Simulation summary

Task: estimate the r2SCAN with HSE06 band edges result for Asᵢ in bixbyite indium oxide in Ia3̄ (remark: a lower state may be missing; an unsure finite-size correction; the host's gap may be too narrow).
Answer: (5+/3+) thermodynamic transition level above the valence band edge 0.58 eV and (5+/3+) thermodynamic transition level below the conduction band edge 2.03 eV

Q: What does r2SCAN give for Hf_Al in 2H-aluminum nitride (most stable geometry for each charge state) (remark: the spin is unsure; not checked against measurements)?
A: The (0/1−) thermodynamic transition level above the valence band edge is 4.88 eV, the pressure coefficient of ε(0/-1) − EV is 10 meV/GPa and the pressure dependence of the (0/-1) level depth below EC, d(EC − ET)/dP is 32 meV/GPa.

Task: estimate the HSE06 result for C on Se's site in free-standing monolayer WSe2 (2H) under 2% biaxial tension (remark: such values missed their lab check).
Answer: (0/1−) thermodynamic transition level above the valence band edge 1.36 eV, (0/1−) thermodynamic transition level below the conduction band edge 0.44 eV and vacuum-referenced (0/-1) charge transition level -4.21 eV

Task: estimate the dielectric-dependent range-separated hybrid r2SCAN result for Sn-site Cd in free-standing 1T-SnS₂ single layer (remark: one charge is never the lowest in HSE06 (negative U); such values missed their lab check).
Answer: (0/1−) thermodynamic transition level above the valence band edge 2.15 eV, (0/1−) thermodynamic transition level below the conduction band edge 1.43 eV, vacuum-referenced (0/-1) charge transition level -5.87 eV, (1−/2−) thermodynamic transition level above the valence band edge 2.36 eV, (1−/2−) thermodynamic transition level below the conduction band edge 1.23 eV and vacuum-referenced (-1/-2) charge transition level -5.67 eV